{"compound": "beryllium tungsten nitride Be3WN4", "space_group": "P63mc", "method": "DFT-HSE06", "calculated smallest valence-to-conduction band separation at the same k-point [eV]": 4.47}
{"compound": "In3AsS6", "space_group": "P-1", "method": "r2SCAN+rVV10", "calculated smallest valence-to-conduction band separation at the same k-point [eV]": 1.53}
{"compound": "CoY2Se2F4", "space_group": "P-3m1", "method": "r2SCAN+rVV10", "calculated smallest valence-to-conduction band separation at the same k-point [eV]": 1.31}
{"compound": "garnet-type Y2Sr3Ge3O12", "method": "DFT-r2SCAN", "calculated smallest valence-to-conduction band separation at the same k-point [eV]": 3.89}
{"compound": "SrGePN3", "space_group": "P212121", "method": "DFT-r2SCAN", "calculated smallest valence-to-conduction band separation at the same k-point [eV]": 2.19}
{"compound": "NiPtF6", "space_group": "Fm-3m", "method": "DFT-HSE06", "calculated smallest valence-to-conduction band separation at the same k-point [eV]": 3.73}
{"compound": "Ga2SnO3", "space_group": "P21/m", "method": "r2SCAN+rVV10", "calculated smallest valence-to-conduction band separation at the same k-point [eV]": 1.11}
{"compound": "PbGeO4", "space_group": "P2/c", "method": "DFT-HSE06", "calculated smallest valence-to-conduction band separation at the same k-point [eV]": 1.68}
{"compound": "barium strontium yttrium sulfide BaSrY2S5", "space_group": "Pnma", "method": "DFT-r2SCAN", "calculated smallest valence-to-conduction band separation at the same k-point [eV]": 2.07}
{"compound": "gadolinium zirconium oxide Gd2ZrO5", "space_group": "Cmcm", "method": "DFT-HSE06", "calculated smallest valence-to-conduction band separation at the same k-point [eV]": 5.59, "calculated Eg^SOC [eV]": 5.46}
{"compound": "actinium silver sulfide AcAgS2", "space_group": "R-3m", "method": "DFT-HSE06", "calculated smallest valence-to-conduction band separation at the same k-point [eV]": 4.09}
{"compound": "copper indium telluride Cu5InTe4", "space_group": "P1", "method": "r2SCAN+rVV10", "calculated smallest valence-to-conduction band separation at the same k-point [eV]": 0.30}
{"compound": "aluminum zirconium sulfide Al2ZrS5", "space_group": "Cm", "method": "r2SCAN+rVV10", "calculated smallest valence-to-conduction band separation at the same k-point [eV]": 1.28}
{"compound": "Bi2Po2Te", "space_group": "R3m", "method": "r2SCAN+rVV10", "calculated smallest valence-to-conduction band separation at the same k-point [eV]": 0.25}
{"compound": "Sr12Pb4Po3Te13", "space_group": "Im-3m", "method": "DFT-HSE06", "calculated smallest valence-to-conduction band separation at the same k-point [eV]": 1.86}
{"compound": "strontium zinc telluride SrZnTe2", "space_group": "P212121", "method": "DFT-r2SCAN", "calculated smallest valence-to-conduction band separation at the same k-point [eV]": 2.18}
{"compound": "indium chromium oxide InCrO3", "space_group": "Pnma", "method": "DFT-HSE06", "calculated smallest valence-to-conduction band separation at the same k-point [eV]": 3.32, "calculated Eg^SOC [eV]": 3.06}
{"compound": "yttrium oxide Y4O5", "space_group": "P-3m1", "method": "DFT-r2SCAN", "calculated smallest valence-to-conduction band separation at the same k-point [eV]": 1.28}
{"compound": "bismuth manganese oxide Bi2Mn4O9", "space_group": "C2/c", "method": "DFT-HSE06", "calculated smallest valence-to-conduction band separation at the same k-point [eV]": 1.79}
{"compound": "calcium vanadium oxide CaVO3", "space_group": "P21/c", "method": "r2SCAN+U", "calculated smallest valence-to-conduction band separation at the same k-point [eV]": 0.71}
{"compound": "beryllium manganese oxide BeMnO2", "space_group": "I-42d", "method": "r2SCAN+U", "calculated smallest valence-to-conduction band separation at the same k-point [eV]": 3.48}
{"compound": "alpha-Mg2C3", "method": "DFT-HSE06", "calculated smallest valence-to-conduction band separation at the same k-point [eV]": 3.52}
{"compound": "K3Cu5Te4", "space_group": "P-3m1", "method": "HSE06+D3", "calculated smallest valence-to-conduction band separation at the same k-point [eV]": 1.06, "mass per unit volume [g/cc]": 4.99}
{"compound": "C20H2O10N20Se18", "space_group": "P-1", "method": "HSE06+D3", "calculated smallest valence-to-conduction band separation at the same k-point [eV]": 1.03, "mass per unit volume [g/cc]": 3.09, "energy above the convex hull of competing phases [meV/atom]": 506}
{"compound": "Mn3LiNaRbP3", "space_group": "P4mm", "method": "DFT-HSE06", "calculated smallest valence-to-conduction band separation at the same k-point [eV]": 1.81}
{"compound": "vanadium platinum germanide V4Pt5Ge5", "space_group": "I-4", "method": "DFT-HSE06", "calculated smallest valence-to-conduction band separation at the same k-point [eV]": 1.47, "calculated Eg^SOC [eV]": 1.24}
{"compound": "HfMg2GeO6", "space_group": "P-1", "system": "no spin", "method": "DFT-r2SCAN", "calculated smallest valence-to-conduction band separation at the same k-point [eV]": 4.46}
{"compound": "iron fluoride FeF3", "space_group": "P4332", "method": "r2SCAN+U", "calculated smallest valence-to-conduction band separation at the same k-point [eV]": 3.64}
{"compound": "GaBeSiP3", "space_group": "P1", "method": "r2SCAN+rVV10", "calculated smallest valence-to-conduction band separation at the same k-point [eV]": 1.33}
{"compound": "GaBeAsTe", "space_group": "R3m", "method": "DFT-HSE06", "calculated smallest valence-to-conduction band separation at the same k-point [eV]": 1.69, "calculated Eg^SOC [eV]": 1.50, "mass per unit volume [g/cc]": 5.15, "energy above the convex hull of competing phases [meV/atom]": 14}
{"compound": "TiMoCo2Ge2", "space_group": "P-4m2", "method": "r2SCAN+rVV10", "calculated smallest valence-to-conduction band separation at the same k-point [eV]": 1.13}
{"compound": "TeF4", "space_group": "P41", "method": "DFT-HSE06", "calculated smallest valence-to-conduction band separation at the same k-point [eV]": 5.96}